DFT results

formula; symmetry; case; theory; remark; result
Li2AgIn; F-43m; -; DFT-LDA; -; "elastic constant C44 44.94 GPa; Poisson's ratio (Hill average) 0.324"
TiMoN2; P-3m1; -; LAK; doubtful; "density of states within about 0.2 eV of the Fermi level 0.338 states/eV per atom; mean Fermi velocity 3.468 10⁵ m/s"
In3Cu5O4; Pm; at 4 GPa; DFT (PBE); -; calculated band gap 0.00 eV
MnFeTe2; P-3m1; -1% uniaxial strain along [0001]; DFT (PBE); doubtful; "density of states within about 0.2 eV of the Fermi level 0.472 states/eV per atom; spin polarisation near the Fermi level 40.21 %"
AgLaTiO4; I4mm; -; DFT (PBEsol); doubtful; hole mass (harmonic mean over directions) 1.548 m_e
WMoS2Te2; P3m1; -; rev-vdW-DF2; -; volume 21.5 Å³/atom
HfZrSe2Te2; -; sheet; AM05; -; formation energy -1.11 eV/atom
TiMo3S6Se2; -; sheet; MS2; doubtful; electron affinity 5.87 eV
Al4P2AsSb; Pmm2; at 4 GPa; DFT (PBEsol); -; volume 21.9 Å³/atom
PbCdSeTe; R3m; -1.6% uniaxial strain along [0001]; PET-OMat-S (machine-learned potential); -; volume 29.2 Å³/atom
BaInP; I41md; -; DFT-LDA; -; volume 28.3 Å³/atom
W2PtNi; Pmmm; -; DFT (PBE); -; lowest optical phonon at the zone centre (negative if imaginary) 81.94 cm⁻¹
Co2AgCu2; R-3m; -; DFT (PBE); -; "lattice constant a 2.632 Å; lattice constant c 32.08 Å; density 9.135 g/cm³; mean distance to the nearest neighbour 2.518 Å; shortest distance from Cu to its first shell of neighbours 2.563 Å; longest distance from Cu to its first shell of neighbours 2.792 Å"
rhombohedral WS2; -; -; DFT-LDA; -; electron effective mass 0.51 m_e
CdHgSe2; P3m1; -4.5% biaxial strain in the (11-20) plane, other dimensions held; Stillinger-Weber (force field); without LO-TO splitting; highest zone-center phonon 271 cm-1
CSi7; P3m1; at 6 GPa; SCAN; -; density of states within about 0.2 eV of the Fermi level 0.089 states/eV per atom